When *CHCHCCHCH + *O → *CHCHCCHC + *OH on Ir(100) is calculated with harmonic transition-state theory on rev-vdW-DF2 (remark: this method missed its lab check on barriers; a lower minimum lies just before the saddle), the log10 of the forward rate constant in site⁻¹ s⁻¹ at 200 °C and unit coverages is 7.2, the log10 of the forward rate constant in site⁻¹ s⁻¹ at 300 °C and unit coverages is 8.2 and the log10 of the forward rate constant in site⁻¹ s⁻¹ at 400 °C and unit coverages is 8.9.